Simulation summary

Sn2SeS [Pmc21, no. 26]
functional: r2SCAN+rVV10
closest Sn–S contact distance: 2.62 Å
closest Sn–Se contact distance: 2.75 Å

BaSr2CrF8 (barium strontium chromium fluoride) [P-1, no. 2]
functional: r2SCAN+U
closest Cr–F contact distance: 1.98 Å
closest Sr–F contact distance: 2.41 Å
closest Ba–F contact distance: 2.55 Å

Cs2Nb4O11 (cesium niobium oxide) [Imma, no. 74]
functional: r2SCAN
closest Nb–O contact distance: 1.83 Å
closest Cs–O contact distance: 2.94 Å

bismuth selenochloride (BiSeCl) [Pnma, no. 62]
functional: r2SCAN+rVV10
closest Bi–Se contact distance: 2.75 Å
closest Bi–Cl contact distance: 2.89 Å

La-Mg-Pd-Sn compound La2MgPd4Sn3 [P-4m2, no. 115]
functional: r2SCAN
closest Pd–Sn contact distance: 2.61 Å
closest Mg–Pd contact distance: 2.67 Å
closest La–Pd contact distance: 3.43 Å

ZnInCrS4 [Imma]
functional: r2SCAN
closest Zn–S contact distance: 2.33 Å
closest Cr–S contact distance: 2.43 Å
closest In–S contact distance: 2.57 Å

Cr-Rh-Pt compound CrRh2Pt8 [C2/m, no. 12]
functional: r2SCAN
first-neighbor distance r(Pt–Pt): 2.72 Å
closest Cr–Pt contact distance: 2.73 Å
closest Rh–Pt contact distance: 2.73 Å

Y6NS5 [C2/m]
functional: r2SCAN
closest Y–N contact distance: 2.49 Å
closest Y–S contact distance: 2.71 Å